Computed values

| compound | system | theory | remark | As 3d BE shift vs. pristine crystal [eV] | As 3d initial-state CLS vs. defect-free bulk [eV] | final-state relaxation contribution to the As 3d BE shift from the perfect-lattice value [eV] |
|---|---|---|---|---|---|---|
| ZB GaAs | H_i–H_i complex, charge 0, atom: As with 4 Ga at 2.45 to 2.48 Å, 2.8 Å from the defect | r²SCAN ΔSCF | such values missed their lab check; one k-point can split like atoms by about 0.3 eV | -0.04 | -0.03 | -0.01 |